Simulation summary

| Crystal | Space group | Method | Result |
|---|---|---|---|
| pyrochlore Eu2Ir2O7 | - | r²SCAN | unscreened Drude plasma frequency ħω_p 1.17 eV; lowest plasmon energy 1.74 eV; optical transparency window width ΔE above the plasmon 0.00 eV; solar energy absorption of an opaque layer 67 %; T_lum (film thickness 10 nm) 97 %; ⟨ε_2^inter⟩ (800–2500 nm) 13 |
| BaPdCuSi2 | I-4m2 | r²SCAN | unscreened Drude plasma frequency ħω_p 4.90 eV; minimum Drude plasma frequency over polarization directions 4.59 eV; lowest plasmon energy 12.77 eV; −ε′/ε″ (633 nm) 0.39; solar energy absorption of an opaque layer 44 %; T_lum (film thickness 10 nm) 49 % |
| ScMg2 | Cmcm | r²SCAN | unscreened Drude plasma frequency ħω_p 4.03 eV; minimum Drude plasma frequency over polarization directions 3.84 eV; lowest plasmon energy 11.71 eV; −ε′/ε″ (633 nm) 0.39; solar energy absorption of an opaque layer 35 %; T_lum (film thickness 10 nm) 27 % |
| Y2RuSn | P4/mmm | r²SCAN | unscreened Drude plasma frequency ħω_p 4.24 eV; minimum Drude plasma frequency over polarization directions 4.17 eV; lowest plasmon energy 12.45 eV; solar energy absorption of an opaque layer 43 %; T_lum (film thickness 10 nm) 21 %; bandwidth of hyperbolic dispersion 0.00 eV |